Computed values

Na2Tl3Br5, (100) surface slab, ca. 13 Å thick, in the ordered crystal's own setting, outermost Tl sites occupied by Cs
functional: HSE06
calculated min. direct gap: 3.933 eV

tetragonal Ca2LaIn9 in P4/mmm, #123, scandium substituting for calcium (Sc_Ca), 1 out of 4
functional: HSE06
substitution energy: -0.1 eV

rhombohedral Y4AuCu2Zn in R-3m, #166, (10-10) surface, film 7.1 angstroms in thickness
functional: MS-PBEl
vacuum work function: 3.0 eV

Cr3Si-type Mo3Al, zirconium substituting for aluminum (Zr_Al), 1 out of 8
functional: r2SCAN
DOS near EF (about ±0.4 eV): 0.464 states/eV per atom

monoclinic MgBe2Se3 in Cc, #9
functional: AM05
remark: doubtful: it includes the strain energy of another functional's geometry
heat of formation: -0.9 eV atom⁻¹

monoclinic ScCuSSe in C2/m, #12, (100) surface, film 12.4 angstroms in thickness
functional: r2SCAN
surface energy σ: 0.4 J/m^2

GdInO3 in P63cm, Pb substituting for In, 1 in 6
functional: PBEsol
lattice parameter a: 6.367 Å
unit cell dimension c: 12.38 Å
mean dopant–neighbour distance over the 5 closest atoms: 2.250 Å
change in cell volume per atom: 1.745 %

tetragonal TiPd in P4/mmm, #123, (110) surface, film 21.7 angstroms in thickness
functional: PBEsol
surface energy σ: 2.1 J/m^2

rhombohedral Mn2Pd4SnSb in R-3m, #166, bismuth substituting for antimony (Bi_Sb), 1 out of 4
functional: LDA
DOS near EF (about ±0.4 eV): 0.490 states/eV per atom
spin polarization ratio near the Fermi energy: -16.30 %
total magnetization of the cell: 34.04 μB
maximum spin magnetic moment on a single atom: 4.103 μB

trigonal Sn5Ge10Si in P3m1, #156, neutral germanium vacancy (V_Ge) (site 8 of 10), 48-site supercell, all Δμ = 0 relative to the elemental phases
functional: PET-OMat-S (machine-learned potential)
ΔEf: 1.3 eV

monoclinic CdSn5TeS5 in Cm, #8
functional: PBEsol
remark: doubtful: the cell and its end members may not have kept one structure
energy relative to the composition-weighted average of CdSn5Te6 and CdSn5S6 in their C2/m forms: 17.50 meV/atom

tetragonal W3Mo in I4/mmm, #139, (100) surface, film 6.7 angstroms in thickness
functional: r2SCAN
remark: doubtful
DOS near EF (about ±0.2 eV): 0.732 states/eV per atom

chalcopyrite CuAlS2 in I-42d, Ir substituting for Al, 1 in 8
functional: r²SCAN0
total magnetization of the cell: 2 μB
maximum spin magnetic moment on a single atom: 1.196 μB

rhombohedral SbSeCl in R-3m, #166, 2D form, 3-layer
functional: r²SCAN+D3(BJ)
effective mass of electrons: 0.20 m0

Zn2AlNO2 in Cmc21
functional: PBEsol+D3(BJ)
hole effective mass (harmonic mean over directions): 0.917 m0

orthorhombic Mg4YAg in Pmma, #51, (001) surface, film 15.3 angstroms in thickness
functional: LDA
DOS near EF (about ±0.2 eV): 0.643 states/eV per atom

monoclinic Pb3Zn2S5 in C2/m, #12, (010) surface, film 8.2 angstroms in thickness
functional: rev-vdW-DF2
ionization energy: 5.1 eV

tetragonal WO3 in P4/nmm, #129
functional: r2SCAN
bulk modulus B0: 177 GPa
observed: WO3 (P21/c): bulk modulus 27 GPa

LaCu7O12 in Im-3
functional: r²SCAN+rVV10+SOC
DOS near EF (about ±0.4 eV): 0.381 states/eV per atom

monoclinic Pd8Si2S in C2/m, #12
functional: r2SCAN
heat of formation: -0.5 eV atom⁻¹

monoclinic Hf2PtS3Se3 in Cm, #8, 2D form, 1 ML
functional: r²SCAN+rVV10
heat of formation: -1.2 eV atom⁻¹

orthorhombic KInS in Cmcm, #63
functional: PBEsol
arithmetic mean of the Voigt and Reuss shear moduli: 12.49 GPa
Young's modulus (Voigt–Reuss–Hill average): 31.98 GPa
polycrystalline Poisson's ratio ν (Hill average): 0.280
speed of sound (longitudinal, polycrystalline): 3.387 km/s
transverse elastic wave velocity in the polycrystal: 1.872 km/s
θD^el: 202.4 K

CaNiSi2 in P63/mmc, (11-20) surface, 7.7 Å film
functional: rMS-RPBEl
remark: doubtful: it includes the strain energy of another functional's geometry
surface energy σ: 1.0 J/m^2

orthorhombic SrSn2Te3 in Pmc2_1, #26, neutral tin vacancy (V_Sn) (6-fold site), cell size N_atoms = 24
functional: r2SCAN
average displacement of first-nearest-neighbor atoms away from the defect site: 0.058 Å
maximum host-atom displacement: 0.315 Å